Simulation summary

Task: estimate the r²SCAN result for Li13Cd3 (Amm2).
Answer: free-carrier plasma frequency 4.75 eV, Fermi velocity v_F (rms) 6.49 ×10⁵ m/s, interconnect figure of merit ρλ 15.2 ×10⁻¹⁶ Ω m², minimum plasma energy ħω_p 4.52 eV, largest principal value of ω_p 4.93 eV and product of bulk resistivity and mean free path (ρ_0λ) along the optimal axis 14.5 ×10⁻¹⁶ Ω m²

Task: estimate the HSE06 result for C13H8BrNO3S (P-1, #2).
Answer: theoretical bandgap 2.6 eV